Simulation summary

crystal, symmetry, case, theory, result
NbZr₂Te₆, "C2/m, No. 12", "2D form, number of layers: 2", r2SCAN+D3(BJ), average distance from each atom to its closest neighbor 2.853 Å; thickness between the outermost atoms 10.66 Å; mean layer spacing 7.007 Å
BiKO₂(100) surface, "C2/c, No. 15", slab thickness = 15.9 Å, HSE06, average distance from each atom to its closest neighbor 2.214 Å; film thickness measured between the outermost atomic centers 14.97 Å; separation of the closest pair of atoms 2.050 Å
In₅Ni₂Zr(100) surface, "I4/mmm, No. 139", slab thickness = 6.5 Å, r2SCAN, average distance from each atom to its closest neighbor 2.703 Å; film thickness measured between the outermost atomic centers 4.936 Å; separation of the closest pair of atoms 2.475 Å
PtLaGe₃(100) surface, "P2/m, No. 10", slab thickness = 12.7 Å, r2SCAN, average distance from each atom to its closest neighbor 2.587 Å; film thickness measured between the outermost atomic centers 13.26 Å; separation of the closest pair of atoms 2.374 Å
Pb3S2Te, C2/c, "(010) surface, 19.5 Å film", r2SCAN, average distance from each atom to its closest neighbor 2.918 Å; film thickness measured between the outermost atomic centers 18.23 Å; separation of the closest pair of atoms 2.752 Å
GaAuZr, -, "(110)-cut slab, thickness of about 13 Å, with substitution of the outermost Ga by Al", PBEsol, average distance from each atom to its closest neighbor 2.652 Å; thickness between the outermost atoms 11.03 Å; separation between a replacement atom and the closest atom in the rest of the thin film 2.589 Å
BaPdInSn2, -, "(100) film, about 10 Å thick (on the ordered crystal's own axes), with Cd for the outermost In", PBEsol, average distance from each atom to its closest neighbor 2.834 Å; thickness between the outermost atoms 7.449 Å; separation between a replacement atom and the closest atom in the rest of the thin film 2.722 Å
Rh₂LaB₂N(100) surface, "I4/mmm, No. 139", slab thickness = 5.8 Å, r2SCAN, average distance from each atom to its closest neighbor 1.891 Å; film thickness measured between the outermost atomic centers 3.794 Å; separation of the closest pair of atoms 1.404 Å